Calculations on an In atom (bonded to 5 O; to 4 O without the defect; 3.46 Å from the defect) at an O vacancy holding one H (charge -1; as H on metal; the missing O was bonded to 3 Ga; nearest metals Ga at 1.9 Å, Ga at 2.4 Å, Ga at 2.5 Å, Ga at 2.7 Å and Zn at 3.4 Å) in amorphous InGaZnO4 (cooled at 3 K/ps) with r2SCAN meta-GGA (remark: such values missed their lab check, which had only other elements; a learned potential made the glass; it may ionize in a larger cell; metals trap two of the electrons, and in HSE06 such forms are almost never as stable as charge +1) yield a ¹¹⁵In quadrupolar coupling constant C_Q of 149 MHz and an electric-field-gradient (EFG) asymmetry η of 0.36.